| Crystal | Symmetry | System | Theory | Calculated band gap [eV] |
|---|---|---|---|---|
| LaSiGeTaO8 | I-4m2 | - | PBE | 3.04 |
| ZrPCl | P3m1 | +2.4% biaxial strain in the (0001) plane | PBE | 1.76 |